We ran r²SCAN+rVV10 on Mg3Ag2 (space group I4/mmm) and found that its current spin polarization (I_maj − I_min)/(I_maj + I_min) is 0.00 %, its v_F (rms) is 12.69 10⁵ m/s, its minimum plasma frequency over all directions is 7.68 eV, its ρλ figure of merit is 10.9 10⁻¹⁶ Ω m², its resistivity × electron MFP, best axis is 10.8 10⁻¹⁶ Ω m² and its product of bulk resistivity and mean free path along the least favourable axis is 11.0 10⁻¹⁶ Ω m².
When TaPt (space group Pmma) is calculated with r2SCAN meta-GGA, the current spin polarization (I_maj − I_min)/(I_maj + I_min) is 0.00 %, the minimum plasma frequency over all directions is 3.66 eV, the maximum plasma frequency over all directions is 6.71 eV, the ρλ figure of merit is 12.2 10⁻¹⁶ Ω m², the resistivity × electron MFP, best axis is 7.3 10⁻¹⁶ Ω m² and the product of bulk resistivity and mean free path along the least favourable axis is 21.7 10⁻¹⁶ Ω m².
We ran r2SCAN meta-GGA on MgHfPd (space group P4/nmm) and found that its current spin polarization (I_maj − I_min)/(I_maj + I_min) is 0.00 %, its minimum plasma frequency over all directions is 4.19 eV, its maximum plasma frequency over all directions is 5.52 eV, its ρλ figure of merit is 12.2 10⁻¹⁶ Ω m², its resistivity × electron MFP, best axis is 11.0 10⁻¹⁶ Ω m² and its product of bulk resistivity and mean free path along the least favourable axis is 15.5 10⁻¹⁶ Ω m².
When SnTa2Se4 (space group Imm2) is calculated with r2SCAN meta-GGA, the current spin polarization (I_maj − I_min)/(I_maj + I_min) is 0.00 %, the minimum plasma frequency over all directions is 1.01 eV, the maximum plasma frequency over all directions is 3.00 eV, the ρλ figure of merit is 39.2 10⁻¹⁶ Ω m², the resistivity × electron MFP, best axis is 21.2 10⁻¹⁶ Ω m² and the product of bulk resistivity and mean free path along the least favourable axis is 147.1 10⁻¹⁶ Ω m².
When AuTl2Sn3 (space group Cm) is calculated with r2SCAN meta-GGA, the current spin polarization (I_maj − I_min)/(I_maj + I_min) is 0.00 %, the minimum plasma frequency over all directions is 3.71 eV, the maximum plasma frequency over all directions is 4.91 eV, the ρλ figure of merit is 20.2 10⁻¹⁶ Ω m², the resistivity × electron MFP, best axis is 17.1 10⁻¹⁶ Ω m² and the product of bulk resistivity and mean free path along the least favourable axis is 28.5 10⁻¹⁶ Ω m².
We ran r²SCAN+rVV10 on Li3MgGe (space group R3m) and found that its current spin polarization (I_maj − I_min)/(I_maj + I_min) is 0.00 %, its v_F (rms) is 8.13 10⁵ m/s, its minimum plasma frequency over all directions is 4.33 eV, its ρλ figure of merit is 20.9 10⁻¹⁶ Ω m², its resistivity × electron MFP, best axis is 18.4 10⁻¹⁶ Ω m² and its product of bulk resistivity and mean free path along the least favourable axis is 22.5 10⁻¹⁶ Ω m².
We ran r2SCAN meta-GGA on Ba4In2N (space group I4_1/amd) and found that its current spin polarization (I_maj − I_min)/(I_maj + I_min) is -51 %, its minimum plasma frequency over all directions is 0.71 eV, its maximum plasma frequency over all directions is 1.89 eV, its ρλ figure of merit is 51.8 10⁻¹⁶ Ω m², its resistivity × electron MFP, best axis is 37.3 10⁻¹⁶ Ω m² and its product of bulk resistivity and mean free path along the least favourable axis is 231.1 10⁻¹⁶ Ω m².
We ran r2SCAN meta-GGA on tantalum(IV) sulfide (space group P6_3/mmc) and found that its current spin polarization (I_maj − I_min)/(I_maj + I_min) is 16 %, its minimum plasma frequency over all directions is 0.95 eV, its maximum plasma frequency over all directions is 2.50 eV, its ρλ figure of merit is 31.2 10⁻¹⁶ Ω m², its resistivity × electron MFP, best axis is 22.8 10⁻¹⁶ Ω m² and its product of bulk resistivity and mean free path along the least favourable axis is 117.4 10⁻¹⁶ Ω m².